Calculated properties

LT-TiPtGe, at 5 GPa by PBEsol+DMFT => calculated E_gap 0.87 eV
SrIrRhO₆ in P312 by MACE-MPA-0 (machine-learned potential) => lowest ω_opt(Γ) (< 0 if imaginary) 93.54 cm-1
CsClF₆ in R3̄, +0.8% biaxial strain in the (0001) plane by r2SCAN+D3(BJ)-ATM => E_strained − E_unstrained 0.265 meV/atom, avg. in-plane stress (+ = tension) 0.302 GPa
CdHgZn₅O₇ in R3m by HSE06 => ΔHf -1.21 eV atom⁻¹
Ta₄Mo₃ in R3̄m by r2SCAN+D3(BJ)+SOC => density of states N(E) averaged over approximately EF ± 0.2 eV 0.686 states/eV per atom
FeB-type MnB in Pnma, +1% biaxial strain in the (100) plane by PBEsol (remark: without LO-TO splitting) => top zone-centre optical mode 757 cm-1
Ga₂InAsSb₂ in Imm2, +1.5% uniaxial strain along [001] by N12 => E_strained − E_unstrained 1.065 meV/atom, uniaxial stress σ (positive in tension) 0.858 GPa
RuIrNiAl₃ in P3m1 by r2SCAN => mass per unit volume 9.337 g cm⁻³, ⟨dNN⟩ 2.524 angstrom, a-axis lattice constant 4.174 angstrom, lattice parameter c 5.104 angstrom, average of the 8 shortest interatomic distances from the Ir site 2.559 angstrom
CaTiSnO₅ in C2/c by HSE06 => ω_max(Γ) of the simulation cell 850.5 cm-1
TaAu in P4/mmm by MS0 => density of states N(E) averaged over approximately EF ± 0.2 eV 0.618 states/eV per atom, Fermi-surface average of vF 6.695 10⁵ m/s
Li2Be2PSb in P4mm by PBEsol (remark: without LO-TO splitting) => top zone-centre optical mode 546 cm-1
Te3SeO8 in C2, at 2 GPa by HSE06 => calculated lowest direct bandgap 4.270 eV
YZrIn₂ in Fm3̄m by HSE06 => ΔHf -0.34 eV atom⁻¹
Ca₂ZnNi₂ in Immm, -0.8% biaxial strain in the (100) plane by OFR2 => density of states N(E) averaged over approximately EF ± 0.2 eV 0.512 states/eV per atom, E_strained − E_unstrained 0.829 meV/atom, avg. in-plane stress (+ = tension) -0.781 GPa
HfAgIn in P6₃/mmc by MACE-MPA-0 (machine-learned potential) (remark: without LO-TO splitting) => top zone-centre optical mode 180 cm-1
BaPdO₃ in P6₃mc, +2.4% uniaxial strain along [11-20], other dimensions held by PBEsol => lowest ω_opt(Γ) (< 0 if imaginary) 57.20 cm-1, one-third of the trace of the high-frequency dielectric tensor 5.604, static refractive index n(0) averaged over directions 2.367